{"formula": "Mg3CdTe3S", "sg": "R3m", "xc": "r²SCAN", "enthalpy of formation [eV/atom]": -1.03}
{"formula": "tetragonal CuAu2Zn", "sg": "I-4m2", "xc": "HSEsol", "average volume per atom [Å³/atom]": 14.9}
{"formula": "trigonal ZrSn2S3Se3", "sg": "P3m1", "xc": "HSE06+D3(BJ)", "enthalpy of formation [eV/atom]": -0.89}
{"formula": "orthorhombic Nb2Ir3", "sg": "Immm", "xc": "GGA-PBEsol", "bulk modulus K [GPa]": 293}
{"formula": "monoclinic Sr5MgS6", "sg": "C2/m", "case": "+1.2% uniaxial strain along [010]", "xc": "GLLB-SC", "theoretical bandgap [eV]": 4.99}
{"formula": "YMn2GeSi", "sg": "I4mm", "xc": "PBEsol+U", "density of states N(E) averaged over approximately EF ± 0.2 eV [states/eV per atom]": 0.569, "electron spin polarization in an energy window around EF [%]": -17.36, "maximum site-projected spin moment [μB]": 1.885}
{"formula": "tetragonal HfZrCu2", "sg": "P4mm", "xc": "GGA-PBEsol", "bulk modulus K [GPa]": 133}
{"formula": "TiPtSi", "sg": "P-62m", "xc": "r²SCAN", "theoretical bandgap [eV]": 0.00}
{"formula": "Pb3CdSnS5", "sg": "R3m", "xc": "GGA-PBEsol", "remark": "doubtful: the gap is so narrow that the bands may be inverted", "reciprocal of the direction-averaged inverse hole effective mass [m0]": 0.203}
{"formula": "trigonal Nb4V2CN5", "sg": "P3m1", "xc": "SCAN", "remark": "doubtful: it includes the strain energy of another functional's geometry", "enthalpy of formation [eV/atom]": -1.14}
{"formula": "ScMnPb", "sg": "P63/mmc", "xc": "MACE-MPA-0 (machine-learned potential)", "bulk modulus K [GPa]": 78}
{"formula": "orthorhombic Zr4N4At3Br", "sg": "Fmm2", "xc": "rVV10", "enthalpy of formation [eV/atom]": -1.53}
{"formula": "orthorhombic SrB2Te4", "sg": "Cccm", "xc": "PET-OMAD-S+D3(BJ) (machine-learned potential)", "bulk modulus K [GPa]": 37}
{"formula": "rhombohedral MgBiO3", "sg": "R-3", "xc": "r²SCAN+D4", "lowest q = 0 optical phonon frequency ν_opt (minus sign if imaginary) [1/cm]": 96.32, "mean clamped-ion dielectric constant": 5.952, "n_avg (long-wavelength limit, mean over directions)": 2.440}
{"formula": "orthorhombic Ag2HgSiO4", "sg": "Pmn2_1", "xc": "HSE", "theoretical bandgap [eV]": 1.34}
{"formula": "monoclinic Li2Ga2S3Se", "sg": "C2", "case": "+4.5% shear strain between [001] and [010]", "xc": "DD-r²SCANH", "theoretical bandgap [eV]": 4.64}
{"formula": "rhombohedral LiLuC2O6", "sg": "R-3", "case": "+2.4% uniaxial strain along [0001]", "xc": "CAM-B3LYP", "theoretical Eg (direct) [eV]": 10.49}
{"formula": "In2Ga3As4Bi", "sg": "I-4m2", "xc": "SCAN+rVV10", "density of states N(E) averaged over approximately EF ± 0.2 eV [states/eV per atom]": 0.070}
{"formula": "rhombohedral ZrV2C2", "sg": "R-3m", "xc": "PET-MAD-S 1.6 (machine-learned potential)", "average volume per atom [Å³/atom]": 11.8}
{"formula": "tetragonal KLiB2O4", "sg": "I-4", "xc": "GGA-PBEsol", "me* [m0]": 0.67}
{"formula": "orthorhombic Hf4CN", "sg": "Cmmm", "xc": "GGA-PBEsol", "remark": "without LO-TO splitting", "highest Γ-point phonon frequency [1/cm]": 636}
{"formula": "tetragonal Hg3SeTe2", "sg": "I-4m2", "case": "-0.75% uniaxial strain along [100]", "xc": "r²SCAN", "average volume per atom [Å³/atom]": 33.4}
{"formula": "monoclinic Sr2ZrTiO6", "sg": "C2/m", "case": "+0.8% biaxial strain in the (001) plane", "xc": "r²SCAN", "lowest q = 0 optical phonon frequency ν_opt (minus sign if imaginary) [1/cm]": 46.52, "mean clamped-ion dielectric constant": 4.843, "n_avg (long-wavelength limit, mean over directions)": 2.201}
{"formula": "Co2FeSi", "sg": "Fm-3m", "case": "-3.6% uniaxial strain along [001]", "xc": "HSEsol", "lowest q = 0 optical phonon frequency ν_opt (minus sign if imaginary) [1/cm]": 265.5}